DFT results

| Compound | Case | Functional | Remark | Transition level above valence band (+1/0) [eV] | Transition level below conduction band (+1/0) [eV] |
|---|---|---|---|---|---|
| lithium niobate-type magnesium titanium trioxide | fluorine replacing oxygen | r2SCAN with HSE06 band edges | further charges may be stable | 4.12 | 0.99 |